Simulation summary

According to r²SCAN+rVV10, Ag2SnCl6 (silver tin chloride) [R-3] has an in-plane (ab) hole effective mass of 7.0 m₀ and a c-axis hole effective mass of 39 m₀.
At the r²SCAN+U level, K2CoV2O7 (potassium cobalt vanadium oxide) [P-421m] shows an in-plane (ab) hole effective mass of 7.5 m₀.
At the r²SCAN+rVV10 level, Cs5AcO4 (cesium actinium oxide) [C2/m] shows a hole effective mass along the b axis of 0.84 m₀ and a c-axis hole effective mass of 1.1 m₀.
At the r²SCAN+rVV10 level, BaAg2SiSe2S2 [C2] shows a m* of holes at 21° from the c-axis of 0.33 m₀, a m_h at 21° to the (100) plane normal of 0.42 m₀ and a hole effective mass along the b axis of 0.63 m₀.
At the DFT (r2SCAN) level, NaNb6O15F [Amm2] shows a hole effective mass along [100] of 1.8 m₀, a hole effective mass along the b axis of 6.5 m₀ and a c-axis hole effective mass of 8.1 m₀.
At the r²SCAN+rVV10 level, KCuScCl6 (potassium copper scandium chloride) [C2] shows a hole mass 7° off [10−1] of 5.1 m₀ and a hole effective mass along the b axis of 34 m₀.
According to r²SCAN+rVV10, NdBr3 [Cmcm] has a c-axis hole effective mass of 0.43 m₀, a hole effective mass along the b axis of 2.8 m₀ and a hole effective mass along [100] of 3.2 m₀.
At the DFT (r2SCAN) level, Eu2Te4O11 [C2/c] shows a hole effective mass at 7 degrees from the direction perpendicular to the ab plane of 2.0 m₀, a hole effective mass m_h* at 7° from [100] of 6.0 m₀ and a hole effective mass along the b axis of 7.7 m₀.
At the r²SCAN+rVV10 level, KLiRuCl6 (potassium lithium ruthenium chloride) [P-31c] shows an in-plane (ab) hole effective mass of 9.5 m₀ and a c-axis hole effective mass of 17 m₀.
At the DFT (r2SCAN) level, Eu2PdH4 [Pnma] shows a hole effective mass along [100] of 4.4 m₀, a hole effective mass along the b axis of 4.8 m₀ and a c-axis hole effective mass of 17 m₀.
According to r²SCAN+rVV10, C16H19OP [Pc] has a hole effective mass at 11 degrees from the direction perpendicular to the ab plane of 9.3 m₀, a hole effective mass along the b axis of 12 m₀ and a hole effective mass m_h* at 11° from [100] of 16 m₀.
According to DFT (r2SCAN), Y(CO3)F [P-62m] has a c-axis hole effective mass of 0.86 m₀.
According to r²SCAN+rVV10, chrysene (C18H12) has a hole effective mass along the b axis of 1.8 m₀, a hole effective mass m_h* at 6° from [100] of 2.4 m₀ and a hole effective mass at 6 degrees from the direction perpendicular to the ab plane of 3.9 m₀.
At the DFT (r2SCAN) level, Na2Pd(SO4)2 [P-1] shows a hole effective mass m_h* at 16° from [100] of 5.2 m₀ and a hole effective mass m_h* at 19° from the b* axis of 21 m₀.
According to DFT (r2SCAN), Sr2UO5 (strontium uranium oxide) [P21/c] has a hole effective mass along the b axis of 3.4 m₀, a hole effective mass m_h* at 2° from [100] of 8.4 m₀ and a hole effective mass at 2 degrees from the direction perpendicular to the ab plane of 37 m₀.
According to DFT (r2SCAN), huntite-type YGa3(BO3)4 has an in-plane (ab) hole effective mass of 4.0 m₀ and a c-axis hole effective mass of 13 m₀.